formula & symmetry & system & functional & remark & highest Γ-point phonon frequency [cm^-1] \\
\hline
TiZr2Al & I4/mmm & - & PET-MAD-S 1.6 (machine-learned potential) & without LO-TO splitting & 245 \\
Rb5AuI4 & I4/mmm & +0.5% biaxial strain in the (001) plane & DFT-PBEsol & without LO-TO splitting & 91 \\